With hybrid DFT (HSE06), we obtain for thulium replacing zinc (Tm_{Zn}) in ordered Mg₀.₂₅Zn₀.₇₅O (Pmn2₁) (site 4b at 0.25 0.33 0.5) (remark: 4f levels left out) a (0/1+) defect level above the top of the valence band of 3.15 eV and a (0/1+) defect level below the bottom of the conduction band of 0.06 eV.
With r2SCAN+rVV10 with HSE06 band edges, we obtain for hydrogen in an interstitial position (Hᵢ) in SrSeO₃ (P2₁/c) (remark: further charges may be stable) a (1-/1+) defect level above the top of the valence band of 3.31 eV and a (1-/1+) defect level below the bottom of the conduction band of 2.58 eV.
Calculations on magnesium replacing scandium (Mg_{Sc}) in ScCuBaTe₂Se (Cmcm) (in the growth that favours it most) with r2SCAN+rVV10 with HSE06 band edges yield a formation energy E_f of the defect with charge 0 for a Fermi level at the top of the valence band of 0.77 eV and a formation energy E_f of the defect with charge -1 for a Fermi level at the top of the valence band of 0.78 eV.
With r2SCAN with HSE06 band edges, we obtain for magnesium replacing sodium (Mg_{Na}) in VNaO₂F₂ (P2₁) (remark: further charges may be stable) a number of unpaired spins in charge state +1 of 0.00 and a number of unpaired spins in charge state 0 of 1.
With r2SCAN with HSE06 band edges, we obtain for an oxygen self-interstitial (Oᵢ) in calcite-type InBO₃ (R-3c) a number of unpaired spins in charge state +2 of 0.00, a number of unpaired spins in charge state +1 of 1, a number of unpaired spins in charge state 0 of 0.00, a number of unpaired spins in charge state -1 of 1 and a number of unpaired spins in charge state -2 of 0.00.
With hybrid DFT (HSE06), we obtain for the (112) surface of Ti2Ni2GaSb (I-42d) (ending in GaSb over 2 Ni, from the bulk band edges) an electron affinity (EA) of 4.33 eV.
Calculations on nitrogen replacing sulfur (N_{S}) in ordered Cd₀.₅Zn₀.₅S (Pna2₁) (site 4a at 0.07 0.61 0.64) with r2SCAN with HSE06 band edges (remark: further charges may be stable) yield a (0/2+) defect level above the top of the valence band of 0.17 eV, a (0/2+) defect level below the bottom of the conduction band of 2.51 eV, a (1-/0) defect level above the top of the valence band of 0.72 eV and a (1-/0) defect level below the bottom of the conduction band of 1.96 eV.
With DFT (r2SCAN), we obtain for Ga at infinite dilution in molybdenum ruthenium boride (Mo₂RuB₂) (Pnnm) (remark: it replaces Ru; with a chemical potential of 0.0 eV for the replaced atom) a ΔH_sol (elemental solute reference) of 0.55 eV.
With r2SCAN+rVV10, we obtain for a neutral tellurium monovacancy (V_{Te}) in chalcopyrite InAgTe₂ (Te-rich) an unrelaxed formation energy E_f of 3.23 eV and a variation of the total magnetic moment of 0.0 μ_B.
Calculations on V at infinite dilution in CaF2-type CoSi₂ with DFT (r2SCAN) (remark: it replaces Si) yield a dissolution enthalpy under solute-saturated conditions of 0.73 eV and a volume change of 2.6 Å³ per solute atom.
With r2SCAN+rVV10, we obtain for a SnZnAg₂Te₂S₂(111) slab (Fmm2) (half a plane of Te termination above Sn and, on the other side, half a plane of Te termination above Ag) an avg. surface energy γs of 0.49 J/m² and an isotropic part of the mean tensile surface stress of 0.1 N/m.
Calculations on the random-alloy phase of Zn₂V₀.₅P₁.₅O₇ (C2/m) with DFT (r2SCAN) (remark: The cell didn't keep the structure that is given, since its atoms lie 0.31 Å (rms) from their sites, so its values are those of a distorted form) yield an average V–O bond length of 1.71 angstrom and an average P–O bond length of 1.54 angstrom.
With hybrid DFT (HSE06), we obtain for an olivine-type ZnNa₂Cl₄(100) slab (Na termination above 2 Cl, from the bulk band edges) an electron affinity (EA) of 1.69 eV.
With hybrid DFT (HSE06), we obtain for MnGaBrCl4 (C2/m) a calculated monolayer bandgap Eg of 4.54 eV.
Calculations on samarium replacing yttrium (Sm_{Y}) in barium yttrium copper selenide (BaYCuSe₃) (Cmcm) (in the growth that favours it most) with r2SCAN+rVV10 with HSE06 band edges yield a formation energy ΔEf with the Fermi level at the center of the bandgap of 0.09 eV.
With r2SCAN with HSE06 band edges, we obtain for N on P's site in Mg3P2 (Ia-3) (site 8a at 0 0 0, in the growth that favours it most) a formation energy E_f of the defect with charge +2 for a Fermi level at the top of the valence band of 2.10 eV, a formation energy E_f of the defect with charge +1 for a Fermi level at the top of the valence band of 1.14 eV and a formation energy E_f of the defect with charge 0 for a Fermi level at the top of the valence band of 1.20 eV.
With r2SCAN with HSE06 band edges, we obtain for chlorine replacing oxygen (Cl_{O}) in pseudowollastonite-type SrSiO₃ (site 8f at 0.22 0.41 0.38, in the growth that favours it most) a formation energy ΔEf with the Fermi level at the center of the bandgap of 1.51 eV.
Calculations on the (011) face of CaYAu₂Ga₄ intermetallic (Amm2) (Ca termination above Au) with DFT (r2SCAN) yield an electron work function of 2.75 eV.
With r2SCAN with HSE06 band edges, we obtain for nitrogen replacing phosphorus (N_{P}) in magnesium phosphide (MgP₄) (P2₁/c) (site 4e at 0.25 0.21 0.75, in the growth that favours it most) a formation energy ΔEf with the Fermi level at the center of the bandgap of 1.28 eV.
Calculations on interstitial tantalum diffusion in α-quartz GeO₂ (q=+2, unpaired electrons: 1) with DFT (r2SCAN) (remark: In r2SCAN a form with the displaced host atom further from the guest, or the host further rearranged, lies up to 0.3 eV below the lowest compact form) yield a migration energy along [0 0 1] of 0.91 eV.
Calculations on a SnP₂N₄(010) slab (Cmm2) (half a plane of SnN₂ termination above 2 P) with DFT (r2SCAN) yield a position of filled surface states above the valence band edge of 0.57 eV, an empty surface state depth below EC of 2.06 eV and a mean in-plane tensile surface stress of 0.4 N/m.
Calculations on the random-alloy phase of Pb₀.₇₅Ni₀.₂₅S (Fm-3m) with r2SCAN+rVV10 (remark: The cell didn't keep the structure that is given, since its atoms lie 0.40 Å (rms) from their sites, so its values are those of a distorted form) yield a ΔEf of -0.50 eV per atom.
Calculations on a B2 RhHf(110) slab (RhHf termination above RhHf) with DFT (r2SCAN) yield an electron work function of 4.02 eV.
Calculations on the (100) face of manganese tin telluride (MnSn₄Te₅) (I4) (Sn termination above Te, from the bulk band edges) with r2SCAN+rVV10 yield an ionization potential (IP) of 4.28 eV.